Calculated properties

Compound; Symmetry; Functional; Result
tetragonal As2GeNi7; I4/mmm, tetragonal; r²SCAN; "elastic constant (C11) 249 GPa; elastic constant (C12) 136 GPa; elastic constant (C13) 163 GPa; elastic constant (C33) 235 GPa; elastic constant (C44) 102 GPa; elastic constant (C66) 84.1 GPa"
monoclinic Nb7P4; C2/m, monoclinic; r²SCAN; "elastic constant (C44) 125 GPa; elastic constant (C55) 115 GPa; elastic constant (C66) 129 GPa; elastic constant (C15) -0.5 GPa; elastic constant (C25) 4.7 GPa; elastic constant (C35) 8.7 GPa"